Calculated properties

Formula	Space group	System	Functional	Result
Sn₂Ge₅	P1̄	-	r2SCAN meta-GGA	lattice parameter a 4.184 Å; b 5.949 Å; length of lattice vector c 15.13 Å
ordered InP₀.₂₅As₀.₅Sb₀.₂₅	P4̄m2	-	r2SCAN meta-GGA	lattice parameter a 4.370 Å; length of lattice vector c 12.30 Å
AlAg₃La	I4mm	-	r2SCAN meta-GGA	lattice parameter a 4.401 Å; length of lattice vector c 11.35 Å
ZnPt₂LaSi	P4/nmm	aluminum on the zinc site, 25% Al doping	r2SCAN meta-GGA	lattice parameter a 4.258 Å; length of lattice vector c 10.38 Å; ⟨d⟩ from the doped site to its 4 NNs 2.573 Å; ΔV_atom/V_atom 0.035 %
Pt₂SnS₂Se₄	P3m1	-	r²SCAN+D3(BJ)	lattice parameter a 3.698 Å; length of lattice vector c 16.60 Å
BiYLa	I4/mmm	zirconium on the lanthanum site, 1/10 substitution	r2SCAN meta-GGA	lattice parameter a 4.525 Å; length of lattice vector c 17.93 Å; ⟨d⟩ from the doped site to its 8 NNs 3.262 Å; ΔV_atom/V_atom -1.362 %
Ga₂Co₅Mn	I4/mmm	-	DFT (PBEsol)	lattice parameter a 4.003 Å; length of lattice vector c 11.21 Å; mass per unit volume 9.042 g/cm^3; average nearest-neighbor distance ⟨dNN⟩ 2.431 Å; minimum distance between any two atoms 2.419 Å
NiTiGe₂	P4/nmm	-	r2SCAN meta-GGA	lattice parameter a 3.691 Å; length of lattice vector c 8.496 Å; mass per unit volume 7.224 g/cm^3; average nearest-neighbor distance ⟨dNN⟩ 2.512 Å; minimum distance between any two atoms 2.366 Å